DFT results

- Ba2Si(BF4)2F6 [P1], gap: HSE06, wavelength: 258, thickness: 500: r²SCAN with independent particles and HSE06's gap, where absorption reaches 1 per μm (remark: 0.64 eV above the gap) photon energy at which the absorption coefficient reaches 1 μm⁻¹ 11.00 eV
- BaTiS3 [Cc], gap: own, wavelength: 589, thickness: 500: r²SCAN with independent particles and r²SCANh's gap, where absorption reaches 1 per μm (remark: 0.37 eV above the gap) photon energy at which the absorption coefficient reaches 1 μm⁻¹ 1.60 eV
- Nb9VO25 [I-4], gap: HSE06, wavelength: 589, thickness: 500: r²SCAN with independent particles and HSE06's gap, where absorption reaches 1 per μm (remark: by direct transitions alone, 0.58 eV above the indirect gap) photon energy at which the absorption coefficient reaches 1 μm⁻¹ 4.11 eV
- MgB4O7 [P6122], gap: HSE06, wavelength: 150, thickness: 500: r²SCAN+rVV10 with independent particles and HSE06's gap, where absorption reaches 1 per μm (remark: 0.56 eV above the gap) photon energy at which the absorption coefficient reaches 1 μm⁻¹ 9.77 eV